Computed values

When a neutral missing iron atom (site 6 of 6) in Fe14 Ge1 Mn1 (Cmmm, #65) (32-atom cell) is calculated with r²SCAN, the density of states within about 0.4 eV of the Fermi level is 0.705 states/eV per atom, the spin polarisation near the Fermi level is -49.38 %, the net spin moment of the cell is 77.3 μB and the largest spin moment on one atom is 3.411 μB. We ran GGA-PBEsol on arsenic substituting for bismuth in Bi1 S2 Sc4 (P2$_{1}$/m, #11) (1 in 4) and found that its density of states within about 0.4 eV of the Fermi level is 0.586 states/eV per atom. When FeCo2NiSe6 (R3) is calculated with r²SCAN, the density of states within about 0.4 eV of the Fermi level is 0.547 states/eV per atom. When neutral antisite iron on the nickel sublattice (next to 4 Co, 4 Ni and 4 Pd) in Co2 Fe1 Ni4 Pd1 (P$\bar{4}$m2, #115) (32-atom cell) is calculated with r²SCAN, the density of states within about 0.4 eV of the Fermi level is 0.753 states/eV per atom, the spin polarisation near the Fermi level is -64.07 %, the net spin moment of the cell is 41.64 μB and the largest spin moment on one atom is 3.205 μB. When neutral antisite gallium on the copper sublattice in Cu1 Ga2 Sc2 (P4/mbm, #127) (30-atom cell) is calculated with HISS, the density of states within about 0.4 eV of the Fermi level is 0.404 states/eV per atom. We ran SCAN on neutral antisite tin on the germanium sublattice (site 6 of 7) in Ge13 Sn1 (Imm2, #44) (28-atom cell) and found that its density of states within about 0.4 eV of the Fermi level is 0.035 states/eV per atom. When Nb8Mn5Fe3 (Pm-3m) is calculated with HSE, the density of states within about 0.4 eV of the Fermi level is 0.446 states/eV per atom, the spin polarisation near the Fermi level is 19.22 % and the largest spin moment on one atom is 2.431 μB. We ran GGA-PBEsol on a neutral missing gallium atom (site 3 of 3) in Au1 Ga4 Pd3 Sr2 (P$\bar{4}$m2, #115) (30-atom cell) and found that its density of states within about 0.4 eV of the Fermi level is 0.463 states/eV per atom. When V3Te (Pm-3n) is calculated with r²SCAN+SOC, the density of states within about 0.4 eV of the Fermi level is 0.611 states/eV per atom. We ran OFR2 on Ag9 In2 Zn1 (P4/mmm, #123) and found that its density of states within about 0.4 eV of the Fermi level is 0.294 states/eV per atom. When CsCl-type RuAl is calculated with N12-SX, the density of states within about 0.4 eV of the Fermi level is 0.601 states/eV per atom. We ran HSE12 on cobalt substituting for iridium in Ca3 Ir4 Si4 (I$\bar{4}$2m, #121) (1 in 12) and found that its density of states within about 0.4 eV of the Fermi level is 0.330 states/eV per atom. We ran HSE on silicon substituting for copper in Cu2 Ge1 S3 (Imm2, #44) (1 in 10) and found that its density of states within about 0.4 eV of the Fermi level is 0.098 states/eV per atom. We ran r²SCAN on Nb substituting for Co in PtCoO2 (R-3m) (1 in 7) (remark: doubtful) and found that its density of states within about 0.4 eV of the Fermi level is 0.384 states/eV per atom, its spin polarisation near the Fermi level is 44.81 % and its net spin moment of the cell is 1.894 μB. When bromine substituting for sulfur (site 3 of 7) in S7 Ta1 Te1 W3 (P1, #1) (1 in 14) is calculated with r²SCAN+rVV10, the density of states within about 0.4 eV of the Fermi level is 0.189 states/eV per atom. When a neutral missing titanium atom (site 1 of 2) in C2 P1 Se1 Ti4 (P$\bar{6}$m2, #187) (32-atom cell) is calculated with r²SCAN+SOC, the density of states within about 0.4 eV of the Fermi level is 0.414 states/eV per atom.